Calculated properties

[r2SCAN+rVV10] OH-terminated amorphous SiO2 (4.1 OH nm⁻²), MoO2Br2 adsorbed on a full inhibitor layer of bis(dimethylamino)dimethylsilane (bound by SiMe2(NMe2)2 + H* → SiC4H12N* + C2H7N; 2.1 per nm²), 1.45 nm² supercell (remark: not checked against measurements; one patch of a glass that a learned potential made; the slab has a lower form): energy of molecular adsorption, with negative values meaning bound = -0.86 eV